Computed values

| Formula | Symmetry | Case | Functional | Result |
|---|---|---|---|---|
| tetragonal scheelite BiVO$_{4}$ | - | rhenium-on-vanadium substitution, on 1 of 4 sublattice sites | DFT-HSE06 | calculated largest gap near E$_{F}$ 1.597 eV; calculated HOMO-LUMO energy gap ΔE$_{HL}$ 0.000 eV |
| CsAuSe$_{3}$ | C2/c | (001) slab, thickness t = 10.6 Å | HISS+SOC | calculated VBM–CBM gap 2.72 eV |
| CaPd$_{4}$Ga$_{2}$Al | R$\bar{3}$m | (10$\bar{1}$0) slab, thickness t = 3.7 Å | HSEsol | calculated VBM–CBM gap 0.00 eV |
| Ir$_{7}$Rh$_{3}$ | C2/m | (010) slab, thickness t = 7.6 Å | DFT-PBEsol | workfunction 5.55 eV |
| BiIn$_{2}$GaS$_{6}$ | P2$_{1}$/m | (010) slab, thickness t = 3.8 Å | PET-OMat-S (machine-learned potential) | surface energy γ 0.10 J m-2 |
| MgCd$_{2}$ZnTe$_{2}$S$_{2}$ | Cmm2 | - | DFT-PBEsol | hole effective mass m$_{h}$* harmonically averaged over directions 0.251 m₀; energy of mixing ΔE$_{mix}$ (reference states: MgCd$_{2}$ZnTe$_{4}$ and MgCd$_{2}$ZnS$_{4}$, both in space group P$\bar{4}$2m) 44.59 meV/atom |
| Hg$_{3}$ZrSe$_{2}$Br$_{6}$ | P2$_{1}$/c | (001) slab, thickness t = 20.3 Å | DFT-HSE06 | calculated VBM–CBM gap 2.31 eV |
| HfPtPd$_{2}$Te$_{8}$ | P3m1 | neutral palladium vacancy defect (site 1 of 2), 36-site supercell | DFT-r2SCAN | average outward relaxation of the first-neighbor shell around the defect 0.014 Å; largest displacement of a host atom 0.130 Å |